First-principles data

r2SCAN meta-GGA run on Ag₈Ga₇MoO₁₆(0001) surface (R3̄m, no. 166) finished: specific surface energy = 0.76 J/m2
r2SCAN meta-GGA run on ZrWMo (Imma), (121) surface finished: specific surface energy = 2.91 J/m2
r2SCAN meta-GGA run on Fe₃Co₂(110) surface (I4/mmm, no. 139) finished: specific surface energy = 2.69 J/m2
DFT (PBEsol) run on Pr2Co2Al (Immm), (001) surface, no spin finished: specific surface energy = 1.04 J/m2
r2SCAN+rVV10 run on Ba₈As₅Cl(112) surface (I4̄, no. 82) (remark: may be polar) finished: specific surface energy = 0.64 J/m2
r2SCAN meta-GGA run on Cu₂ZnSiTe₂S₂(111) surface (Fmm2, no. 42) (remark: may be polar) finished: specific surface energy = 0.58 J/m2
r2SCAN meta-GGA run on Ca₄As₂S(112) surface (I4̄2d, no. 122) (remark: may be polar) finished: specific surface energy = 0.75 J/m2
r2SCAN meta-GGA run on NaAu₂Si(100) surface (Pnma, no. 62) finished: specific surface energy = 0.57 J/m2
r2SCAN meta-GGA run on TiZn₂Al(111) surface (P4/mmm, no. 123) finished: specific surface energy = 1.84 J/m2
r2SCAN meta-GGA run on Mg₄₀CdZn₇N₃₂(121) surface (Imm2, no. 44) (remark: may be polar) finished: specific surface energy = 1.47 J/m2
r2SCAN meta-GGA run on Hf₃Ru₄In(112̄0) surface (R3̄m, no. 166) finished: specific surface energy = 2.31 J/m2
r2SCAN meta-GGA run on Sm₂Rh₃Ge(101̄4) surface (R3̄m, no. 166) finished: specific surface energy = 1.54 J/m2
r2SCAN+rVV10 run on Y₃SnTe₂(101̄) surface (C2/c, no. 15) finished: specific surface energy = 0.68 J/m2
r2SCAN meta-GGA run on Ca₂Ni₃O₈(311̄) surface (C2/m, no. 12), NSP calculation finished: specific surface energy = 1.09 J/m2
r2SCAN+rVV10 run on YGa3 (P63/mmc), (30-31) surface finished: specific surface energy = 1.27 J/m2
r2SCAN meta-GGA run on Ta4NbGe3 (I4/mcm), (101) surface finished: specific surface energy = 2.29 J/m2
r2SCAN meta-GGA run on BaNi2Al9 (P6/mmm), (10-10) surface, no spin finished: specific surface energy = 1.02 J/m2
r2SCAN meta-GGA run on Li₁₂Ag₆In(213̄1) surface (R3̄, no. 148) finished: specific surface energy = 0.71 J/m2
r2SCAN+rVV10 run on Sc₅As₄Te(105) surface (Immm, no. 71) finished: specific surface energy = 0.82 J/m2
r2SCAN meta-GGA run on LiVOF₄(11̄1) surface (P1̄, no. 2) (remark: perhaps lowered by a distortion) finished: specific surface energy = 0.01 J/m2
r2SCAN meta-GGA run on Sc2InS4 (Fd-3m), (111) surface finished: specific surface energy = 0.47 J/m2
r2SCAN meta-GGA run on TaAs(107) surface (I4₁md, no. 109) finished: specific surface energy = 2.15 J/m2
r2SCAN meta-GGA run on Sc₃Ni₂(12̄0) surface (P1̄, no. 2), NSP calculation finished: specific surface energy = 1.39 J/m2
r2SCAN meta-GGA run on Zr₄Cu₃(100) surface (I4/mmm, no. 139) finished: specific surface energy = 1.93 J/m2